formula & space group & system & theory & remark & γ_surf [J m-2] \\
\hline
Bi2MgS4 & Fd-3m & (210) surface & r²SCAN+rVV10 & - & 0.54 \\
Ba2MnZn2As2O2 & I4/mmm & (001) facet & r2SCAN meta-GGA & - & 0.83 \\
YPtGa & Pnma & (100) surface & r2SCAN meta-GGA & - & 1.43 \\
Zr6RuO & Pmc21 & (201) facet & r2SCAN meta-GGA & - & 1.75 \\
ScAuSi & P-6m2 & (20-23) surface & r2SCAN meta-GGA & - & 1.51 \\
Zr2Ti3Si4 & P21/c & (11-3) facet & r2SCAN meta-GGA & - & 2.23 \\
Hg2Cd2ZnTe5 & C2 & (100) surface & r²SCAN+rVV10 & - & 0.32 \\
NaNi(SO4)F & C2/c & (100) facet & r²SCAN+U & - & 0.36 \\
sidorenkite (Na3Mn(CO3)(PO4)) & - & (010) facet & r²SCAN+U+rVV10 & may be polar & 1.07 \\
Y4AlN3 & P63/mmc & (10-12) surface & r²SCAN+rVV10 & - & 1.63 \\
CoTi7(CO3)16 & P-1 & (1-10) facet & r2SCAN meta-GGA & may be polar & 0.56 \\
FeCo5Al4 & P4/mmm & (110) facet & r2SCAN meta-GGA & - & 2.33 \\